First-principles data

Within B2GP-PLYP-D3(BJ)//ωB97X-D3(BJ), the gas-phase dissociative ionization e⁻ + CH3Br → CH3⁺ + Br + 2 e⁻ (remark: this method's mean absolute error is over its lab check's limit) is found to have a thermochemical threshold at 0 K of 12.62 eV.
Within ωB97M-V//ωB97X-D3(BJ), the gas-phase dissociative ionization e⁻ + CClBr2I → CClBrI⁺ + Br + 2 e⁻ is found to have a thermochemical threshold at 0 K of 9.92 eV.
the gas-phase dissociative ionization e⁻ + CF3CH=CHF → CF3CCHF + H⁺ + 2 e⁻ (parent molecule: (E)-1,3,3,3-tetrafluoropropene) was studied in ωB97M-V//ωB97X-D3(BJ), where its thermochemical threshold at 0 K equals 18.46 eV.
Within r2SCAN-D4//ωB97X-D3(BJ), dissociative electron attachment to gas-phase TiCl3(NCO) producing TiCl3⁻ and NCO (remark: not checked against measurements) is found to have a thermochemical threshold at 0 K of 2.39 eV.
electron-impact ion-pair formation from gas-phase RhO(OH)2 yielding RhO(OH)⁺ and OH⁻ was studied in B2GP-PLYP-D3(BJ)//ωB97X-D3(BJ) (remark: not checked against measurements; spin-contaminated), where its thermochemical threshold at 0 K equals 11.01 eV.
the gas-phase ion-pair formation e⁻ + AlCl(NEt2) → AlCl⁻ + NEt2⁺ (rearranged) + e⁻ was studied in ωB97M-V//ωB97X-D3(BJ) (remark: not checked against measurements), where its thermochemical threshold at 0 K equals 6.73 eV.
Within ωB97M-V//ωB97X-D3(BJ), the Cl⁻ + TiCl3(CO)⁺ ion-pair channel of gas-phase TiCl4(CO) under electron impact (remark: not checked against measurements) is found to have a thermochemical threshold at 0 K of 7.86 eV.
Within CCSD(T)//ωB97X-D3(BJ), the gas-phase dissociative ionization e⁻ + HSCH2CH2SH → HSCHCH2SH + H⁺ + 2 e⁻ (parent molecule: 1,2-ethanedithiol) (remark: not checked against measurements) is found to have a thermochemical threshold at 0 K of 17.56 eV.